First-principles data

Formula & Functional & Distance to the nearest Co atom (at its lowest site) [Å] & Height above the clean surface's outermost atom (at its lowest site) [Å] & Bader charge (at its lowest site) [e] & Magnitude of its Hirshfeld spin moment (at its lowest site) [μB] & Energy in the hcp hollow less that in the fcc hollow [eV] \\
\hline
B monomer on Co(0001) & RPBE & 1.89 & 1.16 & -0.14 & 0.17 & -0.113 \\